Calculated properties

With PBE, we obtain for Be₂Al₂O₅ (C2/c) a formation energy of -2.78 eV per atom.